orthorhombic F11SrTe2 (Ibam, #72)
functional: r²SCAN
electron density-of-states effective mass: 18 m_0
effective density of states for electrons at T = 300 K: 1.8e+21 cm⁻³
separation between the lowest conduction band and the next one of the same spin: 0.00 eV
effective mass of a hole (m*h): 5.3 m_0
effective hole mass for density of states calculations: 5.2 m_0
effective density of states in the valence band at 300 K: 2.9e+20 cm⁻³

Rb2PaUSe6 (Fm-3m)
functional: r2SCAN+rVV10
theoretical direct band gap: 0.58 eV
theoretical band-gap energy (incl. SOC): 0.41 eV